Formula & Symmetry & Case & Functional & Remark & Result \\
\hline
K$_3$SnSe$_3$ & P2$_1$/c, No. 14 & - & r2SCAN+rVV10 & - & selenium 4p band centre (filled states only, valence band top at zero) -1.42 eV \\
CsRbAgAs & P2$_1$/m, No. 11 & - & r2SCAN+rVV10 & - & volume per atom 33.8 Å³/atom \\
Mn$_2$Fe$_2$Ru & C2/m, No. 12 & - & r²SCAN & - & manganese 3d occupation number per atom 5.6; occupied Mn 3d band centre relative to E$_F$ -2.75 eV; iron 3d occupation number per atom 6.7; occupied Fe 3d band centre relative to E$_F$ -2.61 eV; ruthenium 4d occupation number per atom 7.5; occupied Ru 4d band centre relative to E$_F$ -2.74 eV \\
HfZr$_5$Si$_4$ & P4/m, No. 83 & - & r²SCAN & - & elastic shear modulus 97.3 GPa; Young's modulus of elasticity 237 GPa; Poisson's ratio 0.22; volumetric mass density 6.67 g cm⁻³; bulk modulus B 139 GPa; Ranganathan–Ostoja-Starzewski anisotropy index 0.29 \\
PaOBrCl & R3m, No. 160 & - & r2SCAN+rVV10 & - & CIE L* 40; redness (a*) -2; CIELAB b* -9; CIE 1976 a,b chroma 9 \\
Sc$_4$Pd$_3$Pt & R-3m, No. 166 & - & r²SCAN & - & ΔH$_f$ -1.02 eV per atom \\
C$_5$H$_6$BrNO$_4$S & P2$_1$/c, No. 14 & - & r2SCAN+rVV10 shifted to the HSE06 gap & - & refractive index at 589 nm in a direction 30° from the a axis 1.65; n (E ∥ b, λ = 589 nm) 1.67; n(589 nm) at 55° from c 1.91 \\
K3PaV2S6 & C2/m & - & r²SCAN & - & d$_{NN}$(V–S) 2.57 angstrom; d$_{NN}$(Pa–S) 2.67 angstrom; d$_{NN}$(K–S) 3.08 angstrom \\
Tl$_3$Sr$_2$PaS$_6$ & C2/m, No. 12 & - & r2SCAN+rVV10 & - & bulk-to-shear modulus ratio 1.90; longitudinal wave speed c$_L$ 3.44 km s⁻¹; S-wave velocity V$_S$ 1.91 km s⁻¹; average speed of sound 2.13 km s⁻¹; θ$_D$ 208 K; minimal lattice thermal conductivity (k$_{min}$) 0.44 W/m·K \\
Sc$_6$CoP$_2$ & P-62m, No. 189 & - & r²SCAN & - & EFG V$_{zz}$ (Co) 3.90 ×10²¹ V/m²; (V$_{xx}$ − V$_{yy}$)/V$_{zz}$ at the Co site 0.00; Co NQCC (absolute value) 39.6 MHz; highest pure quadrupole resonance frequency of cobalt 8.49 MHz; EFG V$_{zz}$ (P) -0.09 ×10²¹ V/m²; (V$_{xx}$ − V$_{yy}$)/V$_{zz}$ at the P site 0.00 \\
KNa$_4$FeO$_4$ & Pbca, No. 61 & - & HSE06 & - & highest Fe on-site moment magnitude within atom-centered spheres 3.73 Bohr magnetons; highest O on-site moment magnitude within atom-centered spheres 0.19 Bohr magnetons \\
SrLaIn$_6$ & Pmm2, No. 25 & - & r²SCAN & - & indium 5p occupation number per atom 2.0; occupied In 5p band centre relative to E$_F$ -2.81 eV \\
Tl$_2$Cd(TeO$_3$)$_2$ & C2/m, No. 12 & - & r2SCAN with spin–orbit coupling & - & spin-orbit-induced spin splitting in the valence band 0.00 meV; α (VB spin splitting) 0.00 eV Å; conduction-band spin splitting 0.00 meV; conduction band spin splitting parameter α$_c$ 0.00 eV Å \\
Rh4Al & I4/m & - & r²SCAN & - & CIE L* 88; redness (a*) 0.00; CIELAB b* 1; CIE 1976 a,b chroma 1 \\
LiTlZnCl$_4$ & P2$_1$/m, No. 11 & - & r2SCAN+rVV10 & - & volume per atom 24.2 Å³/atom \\
V$_6$CoAs & Pm-3, No. 200 & - & r²SCAN & - & intraband plasma frequency 2.90 eV; Fermi-surface rms average of v$_F$ 1.91 ×10⁵ m/s; ρ$_{0λ}$ product 12.8 ×10⁻¹⁶ Ω m²; spin polarization P of the electric current -27 % \\
DyFeGe$_2$O$_7$ & C2/m, No. 12 & - & r2SCAN+U shifted to the HSE06 gap & 4f levels left out & threshold energy for direct absorption of 1 per micrometer 4.20 eV; theoretical absorption onset relative to the band gap 0.04 eV; threshold energy for direct absorption of 10 per micrometer 4.41 eV; α$_{dir}$(589 nm) 0.00 per μm; limiting efficiency of a 0.5-micrometre-thick solar cell based on the direct absorption spectrum 0.0 % \\
Cr$_2$Co$_3$Ir$_3$ & Amm2, No. 38 & Mössbauer hyperfine parameters of 193Ir & r²SCAN & - & average isomer shift relative to Ir metal 1.10 mm/s \\
ZrPt$_2$ & Pnma, No. 62 & - & r²SCAN & - & avg. Bader vol. (Zr) 12.0 Å^3; avg. Bader vol. (Pt) 19.7 Å^3 \\
ZnSc2F8 & C2/m & - & r²SCAN & - & mean Bader effective charge Q$_B$ of Zn 1.56 e; mean Bader effective charge Q$_B$ of Sc 2.27 e; mean Bader effective charge Q$_B$ of F -0.76 e \\
Ti$_3$Ir$_4$Al & Pmma, No. 51 & - & r²SCAN & - & d$_{NN}$(Ti–Ir) 2.63 angstrom; d$_{NN}$(Ir–Al) 2.67 angstrom \\
K2Au2ThSe4 & C2/m & - & r2SCAN+rVV10 & - & Th NQCC (absolute value) 1186 MHz; highest pure quadrupole resonance frequency of thorium 330 MHz \\
B2 TiRu & Pm-3m, No. 221 & - & r²SCAN & - & density of states at the Fermi energy 0.23 per eV per atom \\
Ca$_4$GeSb & P4/mmm, No. 123 & - & r²SCAN & - & imaginary part of the interband dielectric function at 3 eV 10; imaginary part of the interband dielectric function at 5 eV 8.0 \\
C$_{32}$H$_{28}$F$_6$N$_8$O$_4$Zn & P-1, No. 2 & - & r2SCAN+rVV10 & - & EFG V$_{zz}$ (Zn) 5.45 ×10²¹ V/m²; (V$_{xx}$ − V$_{yy}$)/V$_{zz}$ at the Zn site 0.16; Zn NQCC (absolute value) 16.1 MHz; highest pure quadrupole resonance frequency of zinc 4.80 MHz \\
Ga$_4$Se$_3$S & P6$_3$mc, No. 186 & - & r2SCAN+rVV10 & - & m$_e$* 0.42 mₑ \\
MnSb2O6 & P-31m & - & r2SCAN+U & - & bulk-to-shear modulus ratio 2.17; longitudinal wave speed c$_L$ 5.94 km s⁻¹; S-wave velocity V$_S$ 3.17 km s⁻¹; average speed of sound 3.54 km s⁻¹; θ$_D$ 458 K; minimal lattice thermal conductivity (k$_{min}$) 1.3 W/m·K \\
Hf2PtAl3 & R-3m & - & r²SCAN & - & Fermi-level density of states g(E$_F$) in the presence of SOC 0.46 per eV per atom; binding energy per atom relative to free atoms (SOC included) 5.48 eV per atom \\
Ba$_2$AuBi$_5$ & I4mm, No. 107 & - & r2SCAN+rVV10 & - & avg. Bader vol. (Ba) 28.2 Å^3; avg. Bader vol. (Au) 32.0 Å^3; avg. Bader vol. (Bi) 36.7 Å^3 \\
Nd$_2$O$_2$Te & I4/mmm, No. 139 & - & r²SCAN & - & avg. Bader vol. (Nd) 18.4 Å^3; avg. Bader vol. (O) 13.6 Å^3; avg. Bader vol. (Te) 42.8 Å^3 \\
PdSb$_2$O$_4$ & P4/ncc, No. 130 & - & r²SCAN & - & Pd 4d projected DOS at the Fermi level (states/eV per Pd atom) 0.53; Sb 5s projected DOS at the Fermi level (states/eV per Sb atom) 0.001; Sb 5p projected DOS at the Fermi level (states/eV per Sb atom) 0.025; O 2p projected DOS at the Fermi level (states/eV per O atom) 0.035 \\
Ta$_3$Al & Pm-3n, No. 223 & - & r²SCAN & - & real part ε$_1$ of the complex permittivity for 633 nm light 1.9; imaginary relative permittivity (2nk) at 633 nm 29 \\